First-principles data

α-cristobalite SiO2(101) with a single-silanol density of 4.9 nm⁻², band of the symmetric C-H stretch of CH3 bonded to C (2 modes per cell) at the reacting site after the step O-H* + Ru(EtCp)(dmpd) → O-Ru(dmpd)* + EtCpH (dmpd = 2,4-dimethylpentadienyl), 1.6 nm² per periodic cell; rev-vdW-DF2 (remark: such values missed their lab check in r2SCAN+rVV10; the product may have lower forms); harmonic freq. (intensity-weighted avg.) 2932 1/cm